amorphous oxide with a metal composition of In:Ga:Zn = 4:1:1, O atom (bonded to 4 In at 2.12 to 2.35 Å), defect-free, quenched sample 5 / LAK on r2SCAN geometries (remark: such values missed their lab check; a learned potential made the glass) / quadrupole coupling C_Q of ¹⁷O 1.67 MHz
a-InGaZnO₄ (cooling rate 3 K/ps), O atom (bonded to 1 In, 2 Ga and 1 Zn; 2.49 Å from the defect) at an O vacancy holding one H (charge -1; as H on metal; the missing O was bonded to 1 In, 1 Ga and 2 Zn; nearest metals Zn at 1.3 Å, Ga at 1.9 Å, Zn at 1.9 Å, In at 2.6 Å and Ga at 3.2 Å) / r2SCAN (remark: such values missed their lab check; a learned potential made the glass; it may ionize in a larger cell; metals trap two of the electrons, and in HSE06 such forms are almost never as stable as charge +1) / quadrupole coupling C_Q of ¹⁷O 4.02 MHz / field-gradient asymmetry η 0.51
amorphous oxide with a metal composition of In:Ga:Zn = 1:4:1, O atom (neighbours Ga at 1.89 Å (which has 4 O), Ga at 1.93 Å (4 O), Ga at 1.95 Å (4 O); 2.32 Å from the defect) at an O vacancy with one H 2.5 Å away (charge +1; as H on metal; the missing O was bonded to 3 Ga; the metals nearest to the vacant site are Ga at 1.8 Å, Ga at 2.2 Å, Ga at 2.3 Å, Zn at 2.8 Å and Ga at 3.1 Å) / LAK on r2SCAN geometries (remark: such values missed their lab check; a learned potential made the glass) / quadrupole coupling C_Q of ¹⁷O 6.39 MHz / field-gradient asymmetry η 0.14
amorphous In-Ga-O with In:Ga = 2:1, O atom (bonded to 1 In and 2 Ga; to 2 In and 2 Ga without the defect; 2.90 Å from the defect) at an O vacancy (charge +2; the missing O was bonded to 2 In and 1 Ga; nearest metals In at 2.2 Å, In at 2.2 Å, Ga at 2.9 Å, In at 3.1 Å and Ga at 3.2 Å) / HSE06 on r2SCAN geometries (remark: such values missed their lab check; a learned potential made the glass; the sign means little, as η is near 1) / quadrupole coupling C_Q of ¹⁷O 5.40 MHz
amorphous Ga-Zn-O with Ga:Zn = 2:1, O atom (bonded to 2 Ga and 1 Zn; 2.68 Å from the defect) at an O vacancy holding one H (charge -1; as H on metal; the missing O was bonded to 2 Ga and 1 Zn; nearest metals Ga at 1.6 Å, Zn at 1.8 Å, Ga at 3.1 Å, Zn at 3.4 Å and Ga at 3.5 Å) / LAK on r2SCAN geometries (remark: such values missed their lab check; a learned potential made the glass; metals trap two of the electrons) / quadrupole coupling C_Q of ¹⁷O 3.58 MHz
amorphous In-Zn-O with In:Zn = 1:2, O atom (bonded to 2 In and 2 Zn; 2.84 Å from the defect) at an O vacancy holding two H (charge +2; as one H on metal and a hydroxyl; the missing O was bonded to 2 In and 1 Zn; nearest metals Zn at 1.9 Å, In at 2.0 Å, In at 2.0 Å, In at 3.2 Å and Zn at 3.9 Å) / LAK on r2SCAN geometries (remark: such values missed their lab check; a learned potential made the glass) / quadrupole coupling C_Q of ¹⁷O -3.38 MHz
amorphous In-Zn-O with In:Zn = 2:1, O atom (bonded to 3 In and 1 Zn; 2.74 Å from the defect) at an O vacancy with one H 2.5 Å away (charge -1; as H on metal; the missing O was bonded to 4 In; the metals nearest to the vacant site are In at 1.6 Å, In at 1.9 Å, In at 2.4 Å, In at 2.6 Å and Zn at 3.6 Å) / r2SCAN (remark: such values missed their lab check; a learned potential made the glass; it may ionize in a larger cell; metals trap two of the electrons, and in HSE06 such forms are almost never as stable as charge +1) / quadrupole coupling C_Q of ¹⁷O -3.05 MHz / field-gradient asymmetry η 0.64
amorphous In-Ga-Zn oxide (In:Ga:Zn = 2:1:3), O atom (bonded to 2 In, 1 Ga and 1 Zn; 2.53 Å from the defect) at interstitial H (charge -1; as a hydroxyl; nearest metals Ga at 2.3 Å, In at 2.7 Å, Zn at 2.7 Å, In at 2.9 Å and In at 3.0 Å) / LAK on r2SCAN geometries (remark: such values missed their lab check; a learned potential made the glass; the structure isn't a minimum in HSE06; it may ionize in a larger cell; metals trap two of the electrons, and in HSE06 such forms are almost never as stable as charge +1) / quadrupole coupling C_Q of ¹⁷O 2.47 MHz
amorphous In-Ga-Zn oxide (In:Ga:Zn = 5:1:6), O atom (bonded to 2 In and 2 Zn at 1.93 to 2.24 Å), defect-free, quenched sample 6 / LAK on r2SCAN geometries (remark: such values missed their lab check; a learned potential made the glass) / quadrupole coupling C_Q of ¹⁷O -1.75 MHz
amorphous Ga-Zn-O with Ga:Zn = 5:1, O atom (bonded to 3 Ga at 1.84 to 1.88 Å), defect-free, quenched sample 6 / LAK on r2SCAN geometries (remark: such values missed their lab check; a learned potential made the glass) / quadrupole coupling C_Q of ¹⁷O 5.08 MHz
amorphous In-Ga-O with In:Ga = 1:2, O atom (bonded to 2 In and 2 Ga at 1.92 to 2.34 Å), defect-free, quenched sample 5 / LAK on r2SCAN geometries (remark: such values missed their lab check; a learned potential made the glass) / quadrupole coupling C_Q of ¹⁷O 4.38 MHz
amorphous oxide with a metal composition of In:Ga:Zn = 1:1:4, O atom (bonded to 2 Ga and 1 Zn at 1.87 to 2.02 Å), defect-free, quenched sample 6 / r2SCAN with semicore states (remark: such values missed their lab check; a learned potential made the glass) / quadrupole coupling C_Q of ¹⁷O 4.49 MHz
amorphous oxide with a metal composition of In:Ga:Zn = 1:2:1, O atom (bonded to 1 Ga and 2 Zn; 2.68 Å from the defect) at an O vacancy holding one H (charge -1; as H on metal; the missing O was bonded to 1 In and 2 Ga; nearest metals Ga at 1.9 Å, Ga at 1.9 Å, Zn at 3.0 Å, Ga at 3.1 Å and Ga at 3.2 Å) / r2SCAN (remark: such values missed their lab check; a learned potential made the glass; it may ionize in a larger cell; metals trap two of the electrons, and in HSE06 such forms are almost never as stable as charge +1; includes a lasting rearrangement of the glass) / quadrupole coupling C_Q of ¹⁷O 4.78 MHz / field-gradient asymmetry η 0.29
amorphous Ga-Zn-O with Ga:Zn = 1:1, O atom (bonded to 1 Ga and 2 Zn; 2.93 Å from the defect) at an O vacancy holding one H (charge +1; as H on metal; the missing O was bonded to 1 Ga and 2 Zn; nearest metals Zn at 2.0 Å, Ga at 2.1 Å, Zn at 2.3 Å, Ga at 2.9 Å and Ga at 3.2 Å) / HSE06 on r2SCAN geometries (remark: such values missed their lab check; a learned potential made the glass) / quadrupole coupling C_Q of ¹⁷O 5.46 MHz
amorphous In-Zn-O with In:Zn = 5:1, O atom (bonded to 3 In and 1 Zn; 2.91 Å from the defect) at an O vacancy (charge +2; the missing O was bonded to 3 In; nearest metals In at 2.3 Å, In at 2.5 Å, In at 3.0 Å, In at 3.6 Å and In at 3.7 Å) / LAK on r2SCAN geometries (remark: such values missed their lab check; a learned potential made the glass; includes a lasting rearrangement of the glass; the sign means little, as η is near 1) / quadrupole coupling C_Q of ¹⁷O 1.89 MHz
amorphous In-Ga-O with In:Ga = 1:1, O atom (bonded to 3 In and 1 Ga; 3.52 Å from the defect) at an O vacancy holding one H (charge -1; as H on metal; the missing O was bonded to 2 In and 2 Ga; nearest metals Ga at 1.9 Å, In at 2.1 Å, In at 2.2 Å, Ga at 2.3 Å and Ga at 3.6 Å) / LAK on r2SCAN geometries (remark: such values missed their lab check; a learned potential made the glass; metals trap two of the electrons, and in HSE06 such forms are almost never as stable as charge +1) / quadrupole coupling C_Q of ¹⁷O -3.28 MHz
amorphous oxide with a metal composition of In:Ga:Zn = 10:1:1, O atom (bonded to 2 In and 1 Ga at 1.82 to 2.14 Å), defect-free, quenched sample 7 / r2SCAN with semicore states (remark: such values missed their lab check; a learned potential made the glass) / quadrupole coupling C_Q of ¹⁷O -5.12 MHz
amorphous In-Ga-Zn oxide (In:Ga:Zn = 2:3:1), O atom (bonded to 2 In and 1 Ga; 2.60 Å from the defect) at an O vacancy holding two H (charge +2; as one H on metal and a hydroxyl; the missing O was bonded to 2 In and 2 Ga; nearest metals Ga at 1.9 Å, Ga at 2.4 Å, In at 2.5 Å, In at 3.0 Å and In at 3.4 Å) / HSE06 on r2SCAN geometries (remark: such values missed their lab check; a learned potential made the glass) / quadrupole coupling C_Q of ¹⁷O 6.46 MHz
amorphous In-Zn-O with In:Zn = 1:1, O atom (bonded to 4 In; 3.23 Å from the defect) at interstitial H (charge -1; as a hydroxyl; nearest metals Zn at 2.5 Å, In at 2.6 Å, In at 2.8 Å, Zn at 2.8 Å and In at 3.5 Å) / LAK on r2SCAN geometries (remark: such values missed their lab check; a learned potential made the glass; it may ionize in a larger cell; metals trap two of the electrons, and in HSE06 such forms are almost never as stable as charge +1; includes a lasting rearrangement of the glass) / quadrupole coupling C_Q of ¹⁷O 2.65 MHz
amorphous In-Ga oxide (In:Ga = 1:5), O atom (bonded to 2 In and 1 Ga; 2.77 Å from the defect) at an O vacancy holding two H (charge 0; as two H on metals; the missing O was bonded to 3 Ga; nearest metals Ga at 2.0 Å, Ga at 2.1 Å, Ga at 2.5 Å, Ga at 3.4 Å and In at 3.5 Å) / LAK on r2SCAN geometries (remark: such values missed their lab check; a learned potential made the glass; the sign means little, as η is near 1) / quadrupole coupling C_Q of ¹⁷O 4.66 MHz
amorphous Ga-Zn-O with Ga:Zn = 1:2, O atom (bonded to 2 Ga and 1 Zn; 3.00 Å from the defect) at an O vacancy (charge +2; the missing O was bonded to 1 Ga and 2 Zn; nearest metals Zn at 2.1 Å, Zn at 2.1 Å, Ga at 2.5 Å, Zn at 2.9 Å and Zn at 3.3 Å) / HSE06 on r2SCAN geometries (remark: such values missed their lab check; a learned potential made the glass; includes a lasting rearrangement of the glass) / quadrupole coupling C_Q of ¹⁷O 5.84 MHz
amorphous oxide with a metal composition of In:Ga:Zn = 3:1:1, O atom (bonded to 1 In, 1 Ga and 1 Zn; 2.37 Å from the defect) at an O vacancy (charge 0; the missing O was bonded to 1 In and 2 Ga; nearest metals In at 1.4 Å, Ga at 1.8 Å, Ga at 2.3 Å, In at 3.5 Å and In at 3.5 Å) / HSE06 on r2SCAN geometries (remark: such values missed their lab check; a learned potential made the glass; it may ionize in a larger cell; the sign means little, as η is near 1) / quadrupole coupling C_Q of ¹⁷O 3.26 MHz
amorphous In-Zn-O with In:Zn = 1:3, O atom (bonded to 2 In and 2 Zn; 3.45 Å from the defect) at an O vacancy with one H 2.5 Å away (charge -1; as H on metal; the missing O was bonded to 1 In and 3 Zn; the metals nearest to the vacant site are Zn at 1.5 Å, Zn at 1.7 Å, In at 2.1 Å, Zn at 2.1 Å and Zn at 3.1 Å) / r2SCAN (remark: such values missed their lab check; a learned potential made the glass; it may ionize in a larger cell; metals trap two of the electrons, and in HSE06 such forms are almost never as stable as charge +1) / quadrupole coupling C_Q of ¹⁷O 1.56 MHz / field-gradient asymmetry η 0.61
amorphous oxide with a metal composition of In:Ga:Zn = 3:2:1, O atom (bonded to 2 In and 1 Zn; 2.82 Å from the defect) at an O vacancy (charge 0; the missing O was bonded to 1 In, 1 Ga and 1 Zn; nearest metals Zn at 1.5 Å, Ga at 1.7 Å, In at 2.5 Å, In at 3.1 Å and Ga at 3.4 Å) / r2SCAN (remark: such values missed their lab check; a learned potential made the glass) / quadrupole coupling C_Q of ¹⁷O 4.06 MHz / field-gradient asymmetry η 0.79
amorphous In-Ga-O with In:Ga = 3:1, O atom (bonded to 4 In at 2.18 to 2.23 Å), defect-free, quenched sample 7 / LAK on r2SCAN geometries (remark: such values missed their lab check; a learned potential made the glass) / quadrupole coupling C_Q of ¹⁷O 2.42 MHz
amorphous In-Zn-O with In:Zn = 1:5, O atom (bonded to 3 In and 1 Zn; 2.74 Å from the defect) at an O vacancy with one H 2.6 Å away (charge +1; as H on metal; the missing O was bonded to 1 In and 3 Zn; the metals nearest to the vacant site are Zn at 2.4 Å, Zn at 2.6 Å, Zn at 2.7 Å, In at 2.9 Å and Zn at 3.1 Å) / HSE06 on r2SCAN geometries (remark: such values missed their lab check; a learned potential made the glass; includes a lasting rearrangement of the glass) / quadrupole coupling C_Q of ¹⁷O -2.60 MHz
amorphous In2O3, O atom (bonded to 4 In; to 3 In without the defect; 2.87 Å from the defect) at an O vacancy holding one H (charge -1; as H on metal; the missing O was bonded to 4 In; nearest metals In at 1.9 Å, In at 2.2 Å, In at 2.4 Å, In at 2.4 Å and In at 3.4 Å) / HSE06 on r2SCAN geometries (remark: such values missed their lab check; a learned potential made the glass; it may ionize in a larger cell; metals trap two of the electrons, and in HSE06 such forms are almost never as stable as charge +1; includes a lasting rearrangement of the glass) / quadrupole coupling C_Q of ¹⁷O 5.07 MHz
Ga₂O₃ in the amorphous phase, O atom (bonded to 3 Ga; 2.67 Å from the defect) at an O vacancy with one H 3.0 Å away (charge -1; as H on metal; the missing O was bonded to 3 Ga; the metals nearest to the vacant site are Ga at 1.5 Å, Ga at 1.8 Å, Ga at 2.3 Å, Ga at 3.2 Å and Ga at 3.5 Å) / LAK on r2SCAN geometries (remark: such values missed their lab check; a learned potential made the glass; metals trap two of the electrons) / quadrupole coupling C_Q of ¹⁷O 6.24 MHz